Simulation summary

Compound	Symmetry	System	Functional	Result
GeSb2Te4	-	sheet	HSEsol	computed band gap 0.6 eV
YScTa2O8	Cm	-	SevenNet-0 (machine-learned potential)	energy of formation -3.2 eV per atom
MgSiN2	R-3m	-	GGA-PBE	energy of formation -0.9 eV per atom
GaAlN2	P3m1	+2% uniaxial strain along [0001]	revPBE+D3(BJ)	energy relative to the unstrained cell 4.582 meV/atom; uniaxial stress, positive in tension 6.939 GPa